{"formula": "the gas-phase ion-pair formation e⁻ + GaCl2(NH3) → GaCl(NH3)⁺ + Cl⁻ + e⁻", "xc": "B2GP-PLYP-D3(BJ)//ωB97X-D3(BJ)", "remark": "not checked against measurements", "thermochemical threshold energy at 0 K [eV]": 7.09}
{"formula": "low quartz (SiO2)", "case": "H_i–O_i complex, net spin 1 μB at charge 0 and 0 μB at charge -1, in a metastable form at charge -1", "xc": "DD-r2SCAN", "remark": "such values missed their lab check", "relaxation energy (charge 0, from the geometry of charge -1) [eV]": 2.14, "Huang Rhys factor (charge 0, from the geometry of charge -1)": 67, "effective phonon energy (charge 0, along the 0/-1 configuration coordinate) [meV]": 28, "relaxation energy (charge -1, from the geometry of charge 0) [eV]": 2.96, "Huang Rhys factor (charge -1, from the geometry of charge 0)": 52, "effective phonon energy (charge -1, along the 0/-1 configuration coordinate) [meV]": 54}
{"formula": "third transition state in the aqueous cleavage of the Zr-N bond of Zr(OH)3-NH2 (a cluster model of the oxidised surface of a nitride of Zr) by HF2⁻", "case": "3 further explicit waters, etchant at 1 mol/L, a path on which the metal first binds the new group; at this point: Zr-N breaks", "xc": "ωB97M-V/SMD//B3LYP-D4", "Zr-N Wiberg bond order (bond to the leaving group)": 0.08, "intrinsic atomic orbital charge on the central Zr [e]": 1.80, "intrinsic atomic orbital charge on the leaving N [e]": -0.84}
{"formula": "bare Ru(0001) slab", "case": "(1-ethyl-1,4-cyclohexadiene)(ethylbenzene)ruthenium adsorbed on a full inhibitor layer of butylphosphonic acid (bound by BuPO3H2 → PC4H10O3* + ½ H2; 5.7 per nm²), 1.57 nm² cell", "xc": "transition-state theory on rev-vdW-DF2//r2SCAN+rVV10", "remark": "not checked against measurements; crowded by its periodic images; the reference layer relaxed to a lower form; with estimated vibrations", "log10 of the rate constant of molecular desorption in s⁻¹ (150 °C)": 12.2}
{"formula": "[MoO2F(OH)(H2O)2] in aqueous solution", "case": "distorted octahedral, singlet", "xc": "ωB97M-V/SMD//B3LYP-D4 with no outer waters", "HOMO energy [eV]": -11.153, "LUMO energy (may be a diffuse state) [eV]": 0.109, "continuum solvation energy [kJ/mol]": -141.4, "dipole moment [D]": 12.56}
{"formula": "(Mg, Ta)-codoped w-AlN with Mg on 16.7% and Ta on 8.33% of cation sites", "case": "(0001) film at 0% biaxial strain, one quasi-random Al36Mg8Ta4N48 cell, lowest unconstrained path found for polarization reversal in 48 formula units", "xc": "HSE06 on r2SCAN+rVV10 geometries", "computed band gap (at the transition state) [eV]": 2.96}
{"formula": "Mo(110) (clean surface)", "case": "C atom (in C2H5; bonded to 3 H and C, and to Mo of the surface; one of 2 alike) of the adsorbed product of the step ZnEt* → Zn* + Et* (earlier: ZnEt2 dissociates at its bond to Et), coverage 0.89 per nm²", "xc": "RPBE ΔSCF on r2SCAN+rVV10 geometries", "remark": "its lab check passed, but had no case like this; the product may have lower forms", "core-level C 1s binding energy (from the Fermi level, calibrated to one measured line) [eV]": 285.12}
{"formula": "a-InGaZnO4", "case": "O atom (bonded to 3 In and 1 Zn; 2.81 Å from the defect) at an O vacancy holding two H (charge 0; as two H on metals; the missing O was bonded to 3 In and 1 Zn; nearest metals In at 1.8 Å, Zn at 2.0 Å, In at 2.2 Å, In at 2.6 Å and Ga at 3.5 Å)", "xc": "r2SCAN", "remark": "not checked against measurements; a learned potential made the glass; includes a lasting rearrangement of the glass; with the core hole its sign may differ", "initial-state O 1s binding-energy shift (relative to its element's mean in the defect-free film) [eV]": 0.19, "initial-state O 1s binding-energy shift (relative to the same atom without the defect) [eV]": 0.07}